DFT results

Compound  System  Method  Remark  0 K bond dissociation energy [eV]
gas-phase dissociation NEt3 → CH3CHN(CH2CH3)2 + H  parent molecule: triethylamine  CCSD(T)//ωB97X-D3(BJ)  not checked against measurements  3.83
gas-phase dissociation Zn(allyl)Cl → ZnCl + allyl  -  r²SCAN-D4//ωB97X-D3(BJ)  not checked against measurements  2.24